DFT results

Crystal & Symmetry & Case & Method & Remark & Electron effective mass m* [m0] \\
\hline
Hg2Al3GaTe8 & C2, monoclinic & - & GGA-PBEsol & doubtful & 0.13 \\
AsOFCl2 & P21/c, monoclinic & 1 GPa & rev-vdW-DF2 & - & 0.79 \\
PbCdSe2 & P63mc, hexagonal & uniaxial ε_[11-20] = -4.5%, ε⊥ = 0 & GLLB-SC & - & 0.29 \\
K4NiPdS4 & C2/m, monoclinic & - & GGA-PBEsol & doubtful: two programs disagree under PBEsol & 0.77 \\
Sr2ZnO3 & P-3m1, trigonal & - & DFT-LDA & - & 0.32 \\
PbHg2ZnTe4 & R3m, rhombohedral & - & GGA-PBEsol & doubtful: the gap is so narrow that the bands may be inverted & 0.07 \\
Sr2ZnAsPO8 & R3m, rhombohedral & - & r²SCAN & - & 0.43 \\
CdHgZn2Te4 & Pm, monoclinic & - & GLLB-SC & - & 0.06 \\